## unsupported 10-cation-layer (111) slab cleaved from ferroelectric o-ZrO2 (Pca21), polar axis c, with 1 × (OH⁻ added on the positive face and H⁺ added on the negative face) per 46 Å² cell
r²SCAN+rVV10 results
remark: not checked against measurements
eff. coordination no., cation layer 1 from the positive-polarization side: 6.0
eff. coordination no., cation layer 2 from the positive-polarization side: 6.7
eff. coordination no., cation layer 3 from the positive-polarization side: 6.8
eff. coordination no., cation layer 4 from the positive-polarization side: 6.8
eff. coordination no., cation layer 5 from the positive-polarization side: 6.8
eff. coordination no., cation layer 6 from the positive-polarization side: 6.8